Calculated properties

HSE06 hybrid DFT run on orthorhombic V₅Zn (space group Cmmm, No. 65) (remark: without LO-TO splitting) finished: highest optical phonon frequency at Γ = 322 1/cm
r2SCAN meta-GGA run on tetragonal LiZn₂ScSe₄ (space group I-42m, No. 121), at 1.5 GPa (remark: without LO-TO splitting) finished: highest optical phonon frequency at Γ = 375 1/cm